Compound; Case; Functional; Remark; Core-level In 3d binding-energy shift (relative to its element's mean in the defect-free film) [eV]
amorphous In-Ga-Zn-O (In:Ga:Zn = 3:1:2); "In atom (neighbours O at 2.02, 2.09, 2.14 and 2.21 Å; H at 1.81 Å; nearest metal Zn at 3.01 Å; 1.81 Å from the defect) at an O vacancy holding two H (charge +2; as one H on metal and a hydroxyl; the missing O was bonded to 4 In; nearest metals In at 2.0 Å, In at 2.2 Å, In at 2.3 Å, In at 2.5 Å and Ga at 3.5 Å)"; HSE06 ΔSCF on r²SCAN geometries; "not checked against measurements; a learned potential made the glass; includes a lasting rearrangement of the glass; without the cell's charged background, about 0.2 eV higher per unit of positive charge"; 0.17
amorphous InGaZnO4 (cooled at 270 K/ps); "In atom (with a share of the trapped electrons; neighbours O at 2.05, 2.12, 2.17 and 2.18 Å; nearest metal In at 3.05 Å; 4.28 Å from the defect) at interstitial H (charge -1; as a hydroxyl; nearest metals Zn at 2.3 Å, In at 2.5 Å, In at 2.6 Å, In at 2.7 Å and In at 2.9 Å)"; r²SCAN ΔSCF; "not checked against measurements; a learned potential made the glass; metals trap two of the electrons, and in HSE06 such forms are almost never as stable as charge +1; without the cell's charged background, about 0.2 eV higher per unit of positive charge"; -0.34
amorphous In-Ga-Zn-O (In:Ga:Zn = 3:2:1); "In atom (neighbours O at 2.14, 2.15, 2.22 and 2.27 Å; H at 1.77 Å; nearest metal Ga at 2.98 Å; 1.77 Å from the defect) at an O vacancy holding one H (charge +1; as H on metal; the missing O was bonded to 2 In and 1 Zn; nearest metals In at 1.9 Å, Zn at 2.3 Å, In at 2.6 Å, Ga at 2.9 Å and Ga at 3.3 Å)"; r²SCAN ΔSCF; "not checked against measurements; a learned potential made the glass; includes a lasting rearrangement of the glass; without the cell's charged background, about 0.2 eV higher per unit of positive charge"; 0.81
amorphous In-Ga-Zn oxide (In:Ga:Zn = 4:1:1); "In atom (with a share of the trapped electrons; neighbours O at 2.09, 2.09 and 2.11 Å; nearest metal Ga at 2.61 Å; 2.21 Å from the defect) at an O vacancy holding one H (charge -1; as H on metal; the missing O was bonded to 3 In and 1 Ga; nearest metals In at 2.2 Å, In at 2.2 Å, Ga at 2.6 Å, In at 2.9 Å and In at 3.0 Å)"; LAK ΔSCF on r²SCAN geometries; "not checked against measurements; a learned potential made the glass; metals trap two of the electrons, and in HSE06 such forms are almost never as stable as charge +1; includes a lasting rearrangement of the glass; without the cell's charged background, about 0.2 eV higher per unit of positive charge"; -0.26